First-principles data

We ran PET-MAD-S 1.6+D3(BJ) (machine-learned potential) on KRb3Li4Te4 in I4mm (-1.5% biaxial strain in the (001) plane) and found that its energy relative to the unstrained cell is 1.547 meV/atom and its mean in-plane stress, positive in tension is -0.548 GPa.
When Fe3Al in I4/mmm (-1% biaxial strain in the (001) plane) is calculated with EAM (force field), the energy relative to the unstrained cell is 1.685 meV/atom and the mean in-plane stress, positive in tension is -2.179 GPa.
When lapieite (CuNiSbS₃) (-1% biaxial strain in the (001) plane) is calculated with DFT (PBEsol), the energy relative to the unstrained cell is 1.124 meV/atom and the mean in-plane stress, positive in tension is -0.965 GPa.
When TaVO₅ in Pmc2₁ (+4.5% biaxial strain in the (001) plane) is calculated with DFT (PBEsol), the energy relative to the unstrained cell is 15.60 meV/atom and the mean in-plane stress, positive in tension is 4.040 GPa.
When TiCrP in P6̄2m (+1.6% biaxial strain in the (0001) plane) is calculated with PET-OMat-S (machine-learned potential), the energy relative to the unstrained cell is 9.166 meV/atom and the mean in-plane stress, positive in tension is 7.016 GPa.
When Cs₄Li₃AgTi₂Te₈ in C2 (+1% biaxial strain in the (001) plane) is calculated with PET-OMat-S (machine-learned potential), the energy relative to the unstrained cell is 0.601 meV/atom and the mean in-plane stress, positive in tension is 0.258 GPa.
We ran SevenNet-l3i5 (machine-learned potential) on RuZr₅N₅ in C2/m (-1.5% uniaxial strain along [100]) and found that its energy relative to the unstrained cell is 2.267 meV/atom and its uniaxial stress, positive in tension is -3.720 GPa.
When HfRuRhIn in P4̄3m (+3% biaxial strain in the (111) plane) is calculated with GAM, the energy relative to the unstrained cell is 31.12 meV/atom and the mean in-plane stress, positive in tension is 9.914 GPa.
When MgCuZn₂Se₄ in I4̄2m (-1% uniaxial strain along [100]) is calculated with DFT (PBEsol), the energy relative to the unstrained cell is 0.172 meV/atom and the uniaxial stress, positive in tension is -0.196 GPa.
We ran PET-OMAD-S (machine-learned potential) on W₇Co₆ in R3̄m (+2.4% biaxial strain in the (10-10) plane, other dimensions held) and found that its energy relative to the unstrained cell is 29.45 meV/atom and its mean in-plane stress, positive in tension is 14.48 GPa.
We ran MACE-MPA-0 (machine-learned potential) on Fe₅Co₂ in C2/m (-1.5% uniaxial strain along [010]) and found that its energy relative to the unstrained cell is 1.513 meV/atom and its uniaxial stress, positive in tension is -2.749 GPa.
When HfRhCoGa in F4̄3m (+3.6% shear strain between [110] and [001]) is calculated with SevenNet-l3i5 (machine-learned potential), the energy relative to the unstrained cell is 2.169 meV/atom and the shear stress is 1.232 GPa.
When HfSn₂Se₆ in R3̄ (-1% biaxial strain in the (0001) plane) is calculated with r2SCAN+D3(BJ), the energy relative to the unstrained cell is 2.177 meV/atom and the mean in-plane stress, positive in tension is -1.307 GPa.
We ran DFT (PBEsol) on Ba2Ge2AsP3 in C2 (-1.6% uniaxial strain along [001]) and found that its energy relative to the unstrained cell is 1.526 meV/atom and its uniaxial stress, positive in tension is -1.157 GPa.
We ran SevenNet-l3i5 (machine-learned potential) on Cu4Cd2SnSiS2Se6 in Cm (+1% uniaxial strain along [001]) and found that its energy relative to the unstrained cell is 0.372 meV/atom and its uniaxial stress, positive in tension is 0.511 GPa.
When SC16 GaAs in Pa-3 (-1% uniaxial strain along [110]) is calculated with bond-order (force field), the energy relative to the unstrained cell is -51.11 meV/atom and the uniaxial stress, positive in tension is -1.024 GPa.
We ran PET-OMAD-S (machine-learned potential) on Ti₅Ru₆ in Immm (+1% biaxial strain in the (100) plane) and found that its energy relative to the unstrained cell is 2.323 meV/atom and its mean in-plane stress, positive in tension is 2.552 GPa.
We ran PET-OMat-S (machine-learned potential) on La5As4Sb in I4/mmm (+0.75% biaxial strain in the (001) plane) and found that its energy relative to the unstrained cell is 1.601 meV/atom and its mean in-plane stress, positive in tension is 1.098 GPa.
When Pd₄Ag in R3̄m (-2% uniaxial strain along [11-20]) is calculated with PET-OMAD-S (machine-learned potential), the energy relative to the unstrained cell is 2.624 meV/atom and the uniaxial stress, positive in tension is -3.068 GPa.
We ran PET-OMAD-S (machine-learned potential) on Hf₂TaCo₉ in R3̄m (+2.25% biaxial strain in the (0001) plane, other dimensions held) and found that its energy relative to the unstrained cell is 20.46 meV/atom and its mean in-plane stress, positive in tension is 11.29 GPa.
We ran PET-OMat-S (machine-learned potential) on VAu₂ in Cmcm (-4.5% uniaxial strain along [100], other dimensions held) (remark: doubtful) and found that its energy relative to the unstrained cell is 27.09 meV/atom and its uniaxial stress, positive in tension is -12.68 GPa.
We ran DFT (PBEsol) on scheelite-type LuVO4 in I41/a (+2.4% uniaxial strain along [100]) and found that its energy relative to the unstrained cell is 3.081 meV/atom and its uniaxial stress, positive in tension is 3.880 GPa.
We ran N12 on HgZn₃S₃Te in R3m (-1.6% biaxial strain in the (0001) plane) and found that its energy relative to the unstrained cell is 4.487 meV/atom and its mean in-plane stress, positive in tension is -1.804 GPa.
When Ru3OsTe4Se4 in C2/m (-0.75% uniaxial strain along [100]) is calculated with MACE-MPA-0 (machine-learned potential), the energy relative to the unstrained cell is 0.386 meV/atom and the uniaxial stress, positive in tension is -0.769 GPa.